Calculated properties

[r²SCAN+rVV10] orthorhombic NaHgAs (space group Fddd, #70), (111) facet: γ_surf = 0.48 J/m^2
[r2SCAN meta-GGA] hexagonal BaCO₃ (space group P6̄c2, #188), (101̄1) facet: γ_surf = 0.22 J/m^2
[r2SCAN meta-GGA] BaFe2N2 (space group Ibam), (001) surface: γ_surf = 0.64 J/m^2
[r2SCAN meta-GGA] Cs2BaI4 (space group R-3), (3-1-21) surface: γ_surf = 0.12 J/m^2
[r²SCAN+rVV10] Fr2Nd2MgCdPo6 (space group Amm2), (101) surface: γ_surf = 0.39 J/m^2
[r2SCAN meta-GGA] LiTaNb2N4 (space group Pmma), (011) surface: γ_surf = 2.25 J/m^2
[r²SCAN+rVV10] cubic Co₂CrGe (space group Fm3̄m, #225), (211) facet: γ_surf = 2.78 J/m^2
[r2SCAN meta-GGA] monoclinic ScNb₂O₆ (space group P2₁/c, #14), (101̄) facet: γ_surf = 0.97 J/m^2
[r2SCAN meta-GGA] tetragonal AgGaI₄ (space group I4̄, #82), (112) facet: γ_surf = 0.09 J/m^2
[r2SCAN meta-GGA] triclinic K₂Pt₃TiCl₁₂ (space group P1̄, #2), (010) facet: γ_surf = 0.25 J/m^2
[r2SCAN meta-GGA] cubic Ti₃Mn₂FeN (space group F4̄3m, #216), (111) facet, another cut: γ_surf = 2.11 J/m^2
[r2SCAN meta-GGA] monoclinic CsCuHfS₃ (space group P2₁/m, #11), (102̄) facet: γ_surf = 0.41 J/m^2
[r2SCAN meta-GGA] tetragonal RaTl₂GePo₄ (space group P4̄2₁c, #114), (100) facet: γ_surf = 0.21 J/m^2
[DFT (PBEsol)] tetragonal Cr₃Th₄N₈ (space group I4/mmm, #139), (001) facet: γ_surf = 1.72 J/m^2
[r2SCAN meta-GGA] cubic Sc₆Ru₈Ir₈Si₇ (space group Fm3̄m, #225), (100) facet: γ_surf = 2.10 J/m^2
[r2SCAN meta-GGA] HfWSi (space group Pnma), (210) surface: γ_surf = 2.35 J/m^2